Calculations on germanium diselenide (GeSe₂) (Fdd2, #43) with MACE-MPA-0 (machine-learned potential) yield an average volume per atom of 28.8 Å³ per atom. With DFT (r2SCAN), we obtain for Ru₄Ta₃Ti (Im3̄m, #229) an enthalpy of formation of -0.45 eV/atom.